Computed values

Rh2PtSb (space group P4/mmm) was studied in r²SCAN (remark: metallic, and in good metals electrons carry most of the heat), where its bulk/shear modulus ratio equals 2.49, its vl equals 4.96 km/s, its sound velocity vT (shear mode) equals 2.54 km/s, its average speed of sound equals 2.84 km/s, its Debye temperature equals 339 K and its minimum lattice thermal conductivity equals 0.90 W/mK.
Within r2SCAN shifted to the HSE06 gap + spin-orbit coupling, Pb2S6SrU (space group R3) is found to have a long-wavelength refractive index of 2.71, an electronic dielectric constant of 7.35, a real refractive index (589 nm) of 3.17, a long-wavelength birefringence of 0.118, a Δn(589 nm) of 0.332 and an optical absorption edge at 1 μm⁻¹ (direct transitions only) of 1.90 eV.